Simulation summary

r2SCAN+rVV10 run on clean Cu(100), reaction HfCl4 → HfCl3* + Cl* at a full inhibitor layer of (dimethylamino)trimethylsilane (bound by SiMe3(NMe2) → SiC5H14N* + ½ H2; 2.0 per nm²), less one molecule per cell,, 1.01 nm² periodic slab model finished: net Bader charge of the reacting Cu atom at the TS = 0.10 e, net Bader charge of the reacting Hf atom at the TS = 2.16 e, net Bader charge of the reacting Cl atom at the TS = -0.63 e